Task: estimate the r2SCAN result for Pa (100) (space group I4/mmm, no. 139) (top layer half a plane of Pa, then Pa).
Answer: half the trace of the surface stress tensor (tensile positive) 1.3 N/m

Q: What does r2SCAN+U give for olivine FePO₄ (110) (space group Pnma, no. 62) (top layer half a plane of O, then Fe, half a plane of O and P)?
A: The outward shift δz of outer O atoms with respect to mid-slab is -0.16 Å.